Relaxed structures from a DFT study of these cases:
- C on O's site with added H near the interface of amorphous HfO2 on amorphous In3GaZn2O8
- C on O's site near the interface of amorphous HfO2 on amorphous In3GaZn2O8

They can include metastable forms and reference structures, such as a clean host or a free molecule. Learned potentials proposed many of the starting structures, and made any amorphous part.

A periodic cell (CGa10Hf40In30O159Zn20, charge +2), relaxed in r2SCAN:
260
Lattice="11 0 0 0 11 0 0 0 26.6804" pbc="T T T"
O 4.363 5.737 0.337
In 1.722 9.254 0.283
O 5.074 10.992 0.51
Ga 0.828 4.08 0.738
O 3.474 8.258 0.731
In 9.617 1.831 0.943
O 10.501 5.389 0.901
Zn 5.056 1.863 1.072
O 0.405 7.777 1.125
O 6.993 5.295 1.418
Zn 6.901 7.387 1.428
O 7.424 9.654 1.48
O 8.851 7.34 1.577
In 9.62 9.389 1.796
O 0.57 2.612 1.903
O 0.705 10.197 1.928
In 1.859 0.949 2.02
O 1.934 5.042 1.985
In 4.848 9.505 1.968
In 3.651 6.499 2.108
Zn 7.22 0.408 2.281
In 8.875 5.263 2.32
O 3.557 2.157 2.403
Ga 0.732 6.452 2.407
O 9.24 0.405 2.47
O 6.405 2.263 2.494
Zn 5.91 4.114 2.45
O 9.13 3.198 2.734
O 5.381 7.608 2.76
O 3.126 10.407 2.962
Zn 3.014 3.789 3.293
O 2.118 7.32 3.313
O 4.582 5.016 3.469
O 5.784 10.702 3.541
O 10.51 5.897 3.661
In 1.557 9.23 3.749
Zn 4.263 0.879 3.806
Zn 7.75 2.427 3.923
In 10.975 3.41 3.948
O 10.275 9.082 3.898
O 0.7 1.288 4.233
O 7.89 5.638 4.211
In 9.965 0.128 4.504
In 5.757 6.586 4.641
In 9.237 7.373 4.659
O 1.843 3.887 4.81
O 8.017 0.683 4.906
O 7.276 8.086 4.908
In 6.635 9.942 5.313
O 3.531 1.382 5.463
O 7.026 3.095 5.616
O 9.769 3.657 5.612
O 3.854 6.908 5.742
Ga 8.066 4.648 5.812
O 1.865 9.22 5.817
In 1.556 1.301 6.189
In 2.594 5.266 6.185
O 6.293 5.476 6.305
O 4.754 9.715 6.383
O 10.703 0.085 6.511
O 9.891 7.958 6.542
Ga 3.381 8.456 6.603
Zn 5.46 3.58 6.806
Ga 4.27 0.444 6.878
In 7.634 1.46 6.882
Zn 0.297 9.208 6.966
O 7.477 10.395 7.182
O 5.587 1.586 7.418
O 8.786 5.321 7.426
O 0.986 5.553 7.431
O 3.776 4.185 7.459
In 10.545 4.004 7.623
O 2.72 0.393 7.845
O 0.835 2.32 7.916
Ga 9.119 7.068 7.906
O 9.061 2.343 8.04
Zn 6.36 6.08 8.078
O 2.914 8.112 8.406
In 10.315 0.616 8.543
O 6.312 4.109 8.735
O 7.507 7.579 8.695
O 0.499 9.766 8.878
Zn 1.38 6.679 8.963
In 6.982 9.661 9.018
Zn 2.143 2.07 9.322
O 10.373 7.011 9.264
Zn 5.444 1.359 9.426
In 2.628 9.97 9.444
In 4.317 4.477 9.488
O 4.972 10.429 9.55
In 7.997 3.409 9.667
O 5.247 6.468 9.667
O 9.023 10.035 9.66
O 7.297 1.374 9.835
O 9.984 4.236 9.817
O 3.997 2.481 9.891
O 2.643 5.612 10.188
Ga 10.493 8.783 10.237
O 10.337 1.266 10.505
O 2.249 0.569 10.691
In 3.647 7.381 10.666
Ga 9.732 5.921 10.777
O 1.286 7.875 10.753
In 6.888 7.111 10.93
O 7.91 5.308 11.088
O 6.626 9.152 11.127
In 8.514 0.43 11.23
O 1.674 3.055 11.163
O 9.114 7.674 11.279
O 3.454 9.245 11.512
Ga 5.102 10.164 11.55
In 10.659 3.079 11.579
Zn 0.715 0.386 11.789
In 3.542 1.956 11.936
O 8.505 2.644 11.899
O 10.77 9.689 12.004
In 2.129 4.839 12.116
O 5.392 0.911 12.197
O 4.088 4.061 12.204
O 10.768 5.23 12.206
O 5.013 6.887 12.369
In 1.313 8.392 12.781
C 7.998 3.129 13.009
O 10.786 1.504 13.098
Zn 7.542 5.06 13.097
In 9.056 8.709 13.085
O 8.138 10.621 13.086
Ga 5.152 5.171 13.225
O 2.557 0.98 13.543
O 2.133 6.484 13.458
O 5.212 9.895 13.63
O 7.369 2.326 13.731
O 7.555 7.348 13.727
Zn 5.712 8.037 13.822
O 1.189 3.9 13.94
O 10.627 7.602 13.933
Hf 6.363 0.509 14.223
Hf 0.137 5.679 14.286
Zn 3.383 10.377 14.299
Zn 9.689 0.657 14.586
Hf 1.131 2.002 14.657
O 2.237 8.783 14.665
O 4.203 5.27 14.964
O 5.064 1.977 15.106
O 9.377 5.281 15.184
Hf 3.066 6.979 15.365
O 0.415 10.952 15.37
O 8.044 0.333 15.46
O 10.3 2.422 15.514
Zn 7.941 6.656 15.479
O 4.86 7.962 15.603
Hf 5.578 3.902 15.821
O 1.3 6.026 15.963
O 2.377 2.353 16.228
O 5.786 10.812 16.181
O 3.061 10.702 16.267
O 7.329 2.804 16.441
O 6.697 5.452 16.419
Hf 9.161 3.696 16.509
Hf 1.309 9.771 16.644
Hf 4.255 1.177 16.865
O 7.632 7.95 16.928
Hf 5.758 8.944 17.145
Hf 7.707 0.892 17.331
O 2.533 7.838 17.322
O 10.742 8.209 17.347
O 4.529 3.462 17.381
O 0.101 4.163 17.544
O 9.431 10.709 17.708
Hf 1.971 3.33 17.901
Hf 0.854 6.568 17.901
O 8.691 4.833 18.11
O 9.205 2.154 18.187
O 5.868 1.272 18.332
Hf 9 8.802 18.32
Hf 7.021 6.033 18.363
O 5.316 7.415 18.425
O 1.236 10.698 18.445
O 4.463 9.909 18.496
O 7.168 9.999 18.476
O 3.305 1.875 18.676
O 2.216 5.154 18.798
O 0.834 2.178 19.106
Hf 10.45 0.591 19.233
O 5.979 4.783 19.343
Hf 10.062 3.738 19.428
Hf 3.645 8.166 19.427
Hf 5.191 2.986 19.486
O 10.698 5.897 19.546
O 8.301 7.224 19.482
O 1.509 7.684 19.708
O 10.024 9.441 19.965
Hf 5.871 10.711 20.024
Hf 2.463 0.684 20.112
O 6.799 2.418 20.5
O 4.48 1.039 20.73
O 9.785 1.984 20.679
O 8.659 4.539 20.655
Hf 1.534 5.746 20.745
O 3.622 6.587 20.713
O 2.675 9.715 20.727
O 5.047 9.045 20.898
O 0.583 0.192 21.001
O 0.456 3.998 21.057
Hf 9.28 6.367 21.144
O 4.253 3.697 21.16
Hf 0.67 9.079 21.21
O 7.33 10.635 21.34
O 2.256 1.927 21.727
O 0.112 6.986 21.889
Hf 7.504 3.472 21.975
Hf 0.258 2.134 22.11
O 8.022 7.621 22.094
Hf 4.413 5.495 22.269
O 6.42 5.191 22.382
O 2.26 5.624 22.606
Hf 3.886 9.132 22.618
Hf 4.128 2.148 22.669
Hf 8.189 9.536 22.668
O 1.95 8.569 22.827
O 10.21 9.404 22.785
O 8.874 5.36 23.044
O 4.182 0.03 23.115
O 6.189 2.355 23.225
O 8.92 2.603 23.248
O 4.801 7.375 23.282
O 4.041 4.042 23.649
O 0.577 0.674 23.724
O 0.44 3.254 23.816
Hf 7.268 6.585 23.807
Hf 1.353 6.886 23.878
O 8.609 10.924 24.241
O 7.264 8.648 24.267
Hf 9.727 4.211 24.538
O 3.197 1.823 24.559
Hf 7.516 1.702 24.667
Hf 10.493 10.245 24.703
O 6.124 0.191 24.915
O 10.93 5.907 24.912
O 3.739 9.193 24.858
O 5.757 5.793 24.99
O 2.802 6.313 25.09
O 0.581 8.504 25.248
Hf 4.118 0.115 25.271
Hf 1.169 1.887 25.276
O 8.031 3.515 25.451
O 8.414 6.25 25.474
Hf 3.856 4.312 25.618
Hf 4.497 7.382 25.605
Hf 7.271 9.899 26.087
O 10.842 0.553 26.207
O 10.588 3.117 26.188
O 9.278 9.148 26.213
O 5.29 3.134 26.344
O 2.162 3.503 26.282
Zn 6.752 4.673 26.3
Hf 10.024 7.114 26.361
O 2.382 0.306 26.519
O 7.924 0.966 26.626
O 6.045 8.289 26.567

A periodic cell (CGa10Hf40In30O159Zn20, charge +6), relaxed in r2SCAN:
260
Lattice="11 0 0 0 11 0 0 0 26.6804" pbc="T T T"
In 1.719 9.257 0.292
O 4.365 5.718 0.369
O 5.08 10.966 0.548
Ga 0.841 4.077 0.732
O 3.462 8.25 0.787
In 9.636 1.812 0.925
O 10.543 5.399 0.945
Zn 4.991 1.837 1.036
O 0.407 7.792 1.181
O 6.95 5.262 1.432
Zn 6.894 7.353 1.384
O 8.845 7.31 1.53
O 7.45 9.598 1.483
In 9.611 9.368 1.821
O 0.559 2.633 1.916
O 1.931 5.028 2.042
In 4.838 9.492 2.008
O 0.713 10.206 1.974
Zn 7.196 0.382 2.147
In 1.863 0.958 2.057
In 3.622 6.495 2.109
In 8.847 5.295 2.292
O 3.539 2.175 2.415
Zn 5.847 4.049 2.388
Ga 0.708 6.441 2.434
O 9.231 0.429 2.501
O 6.295 2.177 2.534
O 9.085 3.223 2.695
O 5.395 7.585 2.771
O 3.167 10.441 3.041
Zn 2.949 3.779 3.293
O 2.104 7.263 3.425
O 4.552 4.968 3.526
O 5.857 10.624 3.593
O 10.506 5.849 3.71
In 1.564 9.222 3.712
Zn 4.406 0.929 3.763
Zn 7.778 2.282 3.807
In 10.906 3.472 3.878
O 10.216 9.06 3.906
O 7.85 5.809 4.144
O 0.784 1.349 4.183
In 10.048 0.164 4.498
In 5.748 6.512 4.549
O 1.794 3.859 4.915
In 9.309 7.326 4.86
O 8.08 0.635 4.977
O 3.855 1.745 5.434
O 6.984 3.074 5.406
In 6.672 9.972 5.409
O 7.075 7.97 5.523
O 9.687 3.697 5.575
Ga 7.996 4.675 5.664
O 3.946 7.061 5.841
O 1.866 9.388 5.78
In 1.705 1.826 6.031
Zn 5.196 3.432 6.148
In 2.599 5.45 6.088
O 6.282 5.33 6.303
O 10.774 0.537 6.52
O 9.906 8.49 6.52
Ga 3.378 8.669 6.524
O 4.736 9.949 6.492
In 7.656 1.583 6.83
O 9.031 5.925 6.79
Ga 4.367 0.719 6.918
Zn 0.332 9.686 6.908
O 3.762 4.143 7.209
Zn 6.443 7.032 7.213
O 1.02 5.874 7.35
O 7.393 10.573 7.344
In 10.472 4.404 7.467
O 5.667 1.856 7.576
O 2.728 0.822 7.76
O 0.873 2.788 7.831
Ga 9.265 7.442 7.828
O 8.957 2.666 7.976
O 2.793 8.451 8.38
In 10.515 1.268 8.504
O 7.653 7.859 8.59
O 5.342 6.704 8.769
Zn 1.48 6.86 8.904
O 0.421 10.298 8.879
In 4.716 4.621 9.006
Zn 2.273 2.522 9.162
In 6.908 9.852 9.181
O 10.398 7.59 9.272
In 2.621 10.374 9.306
O 9.782 4.848 9.518
Zn 5.473 1.542 9.608
O 4.823 10.636 9.655
O 4.06 2.778 9.866
In 8.249 3.348 9.855
O 6.656 4.668 9.921
O 3.162 5.806 9.877
In 4.053 7.7 10.01
Ga 10.393 9.281 10.022
O 7.26 1.479 10.185
O 8.76 10.048 10.191
In 6.933 6.73 10.267
O 9.893 1.937 10.447
O 2.099 0.738 10.706
Ga 10.261 6.145 10.745
O 5.961 8.647 10.783
O 1.548 3.195 10.929
O 1.061 6.864 10.903
O 3.158 9.065 11.345
In 2.111 5.057 11.52
O 8.669 6.881 11.494
In 8.586 0.636 11.591
Ga 4.859 10.064 11.593
O 10.966 9.415 11.81
In 3.408 2.006 11.889
In 10.807 2.983 12.043
Zn 0.919 0.148 12.11
O 10.797 5.064 12.229
O 5.12 0.802 12.263
O 8.284 3.81 12.301
O 3.772 3.97 12.357
O 5.665 6.416 12.498
In 1.54 8.103 12.616
Zn 7.595 5.757 12.903
In 9.146 8.52 12.944
O 10.388 1.091 12.957
O 7.951 10.263 13.039
C 7.472 3.221 13.126
O 7.465 1.961 13.238
Ga 4.401 5.335 13.274
O 2.595 6.286 13.341
O 2.316 0.783 13.447
O 5.086 9.681 13.504
O 10.781 7.37 13.677
O 6.727 4.007 13.826
Zn 5.863 7.933 13.841
O 0.917 3.512 13.9
O 7.733 7.383 14.016
Hf 6.25 0.332 14.213
Hf 0.238 5.469 14.27
Zn 3.328 10.251 14.341
O 2.271 8.614 14.572
Zn 9.61 0.432 14.745
Hf 1.108 1.72 14.884
O 5.133 1.877 15.108
O 4.322 5.218 15.096
O 9.5 5.147 15.162
O 0.347 10.746 15.354
O 7.906 0.23 15.474
Hf 3.131 6.992 15.471
O 10.253 2.18 15.565
O 4.942 7.876 15.594
Zn 8.161 6.547 15.677
Hf 5.685 3.814 15.863
O 1.372 5.93 15.912
O 5.578 10.596 16.036
O 2.386 2.353 16.213
O 2.903 10.731 16.207
O 7.428 2.726 16.396
O 6.776 5.379 16.45
Hf 9.246 3.619 16.556
Hf 1.262 9.651 16.761
Hf 4.276 1.072 16.869
O 7.677 7.859 17.017
Hf 5.814 8.857 17.174
O 2.505 7.843 17.283
Hf 7.782 0.869 17.37
O 4.559 3.332 17.389
O 10.742 8.111 17.357
O 0.171 4.104 17.536
O 9.488 10.662 17.713
Hf 0.856 6.45 17.911
Hf 2.05 3.277 17.951
O 8.756 4.797 18.098
O 9.242 2.115 18.22
O 5.921 1.186 18.272
Hf 7.059 5.971 18.408
O 5.314 7.333 18.42
Hf 9.021 8.753 18.374
O 7.2 9.961 18.443
O 4.487 9.855 18.464
O 1.24 10.623 18.48
O 3.325 1.751 18.661
O 2.265 5.115 18.787
O 0.874 2.122 19.116
Hf 10.472 0.543 19.292
O 6.015 4.69 19.338
Hf 5.224 2.901 19.499
Hf 10.116 3.697 19.474
O 10.734 5.835 19.548
O 8.331 7.171 19.525
Hf 3.686 8.12 19.475
O 1.547 7.624 19.686
O 10.049 9.411 19.993
Hf 5.904 10.658 20.032
Hf 2.495 0.629 20.155
O 6.843 2.321 20.478
O 4.517 0.983 20.728
O 9.823 1.952 20.708
O 8.681 4.492 20.651
O 3.654 6.529 20.726
O 2.699 9.66 20.744
Hf 1.579 5.715 20.771
O 5.067 8.997 20.895
O 0.614 0.145 21.031
O 0.507 3.958 21.064
O 4.3 3.639 21.165
Hf 9.306 6.317 21.188
Hf 0.697 9.028 21.239
O 7.377 10.565 21.312
O 2.293 1.885 21.745
O 0.149 6.946 21.884
Hf 7.527 3.404 21.965
Hf 0.299 2.093 22.149
O 8.05 7.58 22.115
Hf 4.452 5.443 22.29
O 6.456 5.135 22.393
O 2.291 5.589 22.626
Hf 3.907 9.089 22.648
Hf 4.16 2.106 22.696
Hf 8.219 9.495 22.681
O 1.973 8.528 22.846
O 10.238 9.363 22.805
O 8.906 5.327 23.051
O 4.206 10.988 23.131
O 6.22 2.304 23.225
O 8.937 2.571 23.258
O 4.826 7.335 23.296
O 0.61 0.645 23.746
O 4.069 3.995 23.662
O 0.471 3.226 23.833
Hf 7.287 6.544 23.82
Hf 1.376 6.843 23.904
O 7.287 8.608 24.279
O 8.625 10.891 24.258
Hf 9.748 4.178 24.547
O 3.228 1.788 24.586
Hf 7.533 1.667 24.681
Hf 10.516 10.218 24.717
O 6.136 0.16 24.944
O 10.951 5.873 24.934
O 3.738 9.151 24.877
O 5.765 5.761 25.008
O 2.818 6.268 25.115
Hf 4.133 0.071 25.29
Hf 1.2 1.862 25.298
O 0.602 8.471 25.272
O 8.064 3.467 25.48
O 8.436 6.209 25.488
Hf 3.873 4.292 25.63
Hf 4.506 7.348 25.617
Hf 7.297 9.849 26.077
O 10.863 0.531 26.226
O 10.616 3.107 26.199
O 9.307 9.129 26.223
O 2.191 3.477 26.317
Zn 6.788 4.644 26.297
O 5.314 3.133 26.375
Hf 10.043 7.102 26.367
O 2.402 0.288 26.552
O 6.035 8.278 26.569
O 7.924 0.926 26.667

A periodic cell (CGa10Hf40In30O159Zn20, charge +6), relaxed in r2SCAN:
260
Lattice="11 0 0 0 11 0 0 0 26.6804" pbc="T T T"
O 4.356 5.691 0.345
In 1.733 9.231 0.306
O 5.097 10.955 0.502
O 3.485 8.225 0.744
Ga 0.82 4.062 0.758
O 10.499 5.369 0.905
In 9.611 1.806 0.956
Zn 5.044 1.84 1.052
O 0.424 7.742 1.14
O 6.97 5.272 1.429
Zn 6.9 7.362 1.428
O 8.854 7.319 1.546
O 7.435 9.623 1.48
In 9.612 9.379 1.816
O 0.559 2.59 1.915
O 0.704 10.168 1.942
O 1.923 5.011 2.026
In 4.844 9.484 1.979
In 1.844 0.926 2.064
In 3.647 6.466 2.118
Zn 7.207 0.384 2.235
In 8.864 5.264 2.308
O 3.552 2.123 2.39
Ga 0.73 6.431 2.436
O 9.231 0.4 2.504
O 6.377 2.236 2.481
Zn 5.889 4.096 2.479
O 9.118 3.199 2.72
O 5.385 7.585 2.772
O 3.135 10.384 2.985
Zn 2.985 3.74 3.275
O 2.121 7.277 3.369
O 4.547 4.984 3.517
O 5.804 10.67 3.55
O 10.506 5.86 3.688
In 1.551 9.206 3.744
Zn 4.295 0.869 3.788
Zn 7.77 2.338 3.853
In 10.924 3.398 3.932
O 10.27 9.071 3.915
O 0.725 1.262 4.237
O 7.889 5.679 4.186
In 10.001 0.116 4.551
In 5.767 6.605 4.637
In 9.263 7.369 4.714
O 1.807 3.744 4.839
O 8.046 0.658 4.936
O 7.289 8.065 5.055
In 6.66 9.95 5.325
O 3.651 1.485 5.457
O 7.005 3.058 5.506
O 9.694 3.58 5.625
Ga 8.033 4.635 5.732
O 3.866 6.938 5.789
O 1.856 9.286 5.814
In 2.572 5.286 6.036
In 1.617 1.541 6.152
O 6.248 5.394 6.244
Zn 5.338 3.48 6.394
Ga 3.377 8.529 6.53
O 4.771 9.768 6.463
O 10.718 0.247 6.598
O 9.952 8.093 6.567
Ga 4.315 0.529 6.889
In 7.678 1.52 6.851
Zn 0.312 9.402 6.989
O 0.845 5.614 7.121
O 3.739 4.028 7.187
O 7.468 10.458 7.217
O 8.78 5.452 7.305
O 5.644 1.642 7.5
In 10.472 4.053 7.594
O 2.731 0.552 7.821
Ga 9.229 7.134 7.89
O 0.811 2.427 7.973
Zn 6.575 6.024 7.978
O 8.999 2.372 8.155
O 2.798 8.236 8.364
Zn 1.308 6.702 8.6
In 10.365 0.803 8.662
O 6.457 4.18 8.736
O 7.584 7.6 8.687
In 6.912 9.671 8.974
O 0.492 9.883 8.997
In 4.432 4.41 9.136
O 10.486 7.183 9.305
Zn 2.118 2.184 9.37
In 2.673 10.157 9.382
Zn 5.491 1.454 9.485
O 2.684 5.487 9.487
O 5.295 6.473 9.615
O 4.94 10.529 9.599
O 8.938 10.16 9.713
In 8.067 3.495 9.795
O 9.961 4.437 9.758
O 3.982 2.55 9.941
In 3.571 7.371 10.202
Ga 10.298 8.905 10.168
O 7.205 1.679 10.304
O 2.234 0.618 10.749
O 10.181 1.414 10.75
In 6.934 7.123 10.758
Ga 9.773 5.919 10.886
O 1.639 7.104 11.105
O 6.587 9.15 11.061
O 1.514 3.026 11.193
In 8.415 0.433 11.35
O 7.937 5.299 11.301
O 9.07 7.666 11.306
In 1.87 5.019 11.38
O 3.418 9.104 11.403
Ga 5.04 10.114 11.557
Zn 0.658 0.301 11.748
O 10.987 9.455 11.884
In 3.458 2.047 11.982
O 3.758 4.207 12.125
O 5.312 0.88 12.322
In 10.713 2.969 12.257
O 10.832 5.179 12.284
O 5.512 6.622 12.657
In 1.588 8.265 12.799
O 8.499 2.68 12.852
Zn 7.282 5.749 13.089
In 9.322 8.615 13.163
O 8.239 10.526 13.206
O 10.893 1.148 13.317
Ga 4.207 5.443 13.304
O 5.232 9.735 13.53
O 2.685 0.95 13.627
C 8.138 3.559 13.678
O 2.475 6.281 13.681
O 6.882 3.908 13.804
O 10.899 7.461 13.917
Zn 5.943 8.022 14.016
O 0.84 3.58 14.142
O 7.824 7.359 14.074
Hf 6.198 0.427 14.23
O 8.993 4.226 14.38
Hf 0.442 5.527 14.433
Zn 3.482 10.321 14.434
Zn 9.538 0.419 14.687
O 2.398 8.723 14.725
Hf 1.211 1.507 14.928
O 5.263 2.067 15.14
O 4.562 5.338 15.098
O 0.207 10.604 15.403
O 7.771 0.354 15.575
Hf 3.203 7.037 15.603
O 4.989 7.947 15.709
O 10.314 2.053 15.768
Zn 8.42 6.73 15.827
Hf 5.864 3.949 15.898
O 5.23 10.687 15.909
O 10.088 5.724 16.09
O 1.661 5.75 16.108
O 2.635 0.087 16.203
O 2.435 2.599 16.211
O 7.57 2.861 16.4
Hf 9.473 3.604 16.453
O 7.143 5.397 16.696
Hf 4.18 1.342 16.812
Hf 1.249 9.682 16.8
O 7.572 8.074 17.011
Hf 5.72 9.136 17.194
O 2.434 7.928 17.346
O 4.667 3.501 17.377
O 10.67 8.233 17.404
Hf 7.778 1.081 17.452
O 0.08 4.118 17.701
Hf 0.64 6.424 17.792
O 9.412 10.821 17.807
Hf 2.026 3.397 17.953
O 5.866 1.304 18.18
O 9.191 2.381 18.274
O 5.171 7.516 18.38
Hf 8.96 8.884 18.38
Hf 6.751 6.305 18.457
O 4.358 10.002 18.479
O 7.12 10.101 18.492
O 1.203 10.652 18.543
O 3.324 1.942 18.67
O 2.158 5.226 18.802
O 0.886 2.146 19.154
Hf 10.473 0.565 19.372
O 5.995 4.833 19.361
O 8.291 7.18 19.426
Hf 5.222 3.001 19.489
O 10.626 5.835 19.506
Hf 3.499 8.259 19.472
Hf 10.239 3.664 19.626
O 1.423 7.727 19.737
O 9.956 9.493 20.038
Hf 2.48 0.716 20.139
Hf 5.87 10.739 20.098
O 6.84 2.374 20.427
O 8.606 4.507 20.44
O 4.488 1.083 20.71
Hf 1.537 5.829 20.75
O 3.602 6.641 20.683
O 9.826 1.967 20.782
O 2.667 9.737 20.766
O 5.036 9.073 20.874
O 0.61 0.174 21.072
O 4.262 3.706 21.129
O 0.513 4.011 21.152
Hf 9.251 6.309 21.157
Hf 0.652 9.071 21.277
O 7.33 10.635 21.378
O 2.275 1.925 21.757
O 0.07 6.963 21.869
Hf 7.556 3.447 21.954
O 8.025 7.593 22.067
Hf 4.421 5.496 22.249
Hf 0.303 2.088 22.252
O 6.434 5.154 22.351
O 2.284 5.652 22.584
Hf 4.152 2.16 22.694
Hf 3.897 9.116 22.653
Hf 8.201 9.509 22.693
O 1.957 8.538 22.829
O 10.219 9.37 22.83
O 8.871 5.242 22.936
O 4.181 0.03 23.105
O 6.228 2.348 23.164
O 8.946 2.581 23.265
O 4.84 7.351 23.255
O 4.061 4.051 23.63
O 0.607 0.648 23.778
Hf 7.258 6.547 23.799
O 0.481 3.242 23.88
Hf 1.372 6.859 23.916
O 7.276 8.605 24.263
O 8.618 10.9 24.253
O 3.229 1.837 24.581
Hf 9.721 4.201 24.578
Hf 7.521 1.681 24.669
O 3.769 9.165 24.847
Hf 10.492 10.216 24.757
O 6.129 0.175 24.896
O 10.952 5.874 24.915
O 5.776 5.776 25.001
O 2.822 6.279 25.089
Hf 4.128 0.099 25.274
O 0.596 8.474 25.268
Hf 1.19 1.858 25.35
O 8.476 6.174 25.39
O 8.023 3.492 25.457
Hf 3.851 4.272 25.616
Hf 4.513 7.35 25.629
Hf 7.269 9.878 26.09
O 10.578 3.089 26.202
O 9.28 9.119 26.215
O 10.847 0.521 26.252
O 5.298 3.093 26.311
O 2.167 3.481 26.323
Zn 6.731 4.621 26.322
Hf 10.038 7.095 26.371
O 2.394 0.28 26.52
O 7.922 0.938 26.63
O 6.059 8.259 26.566
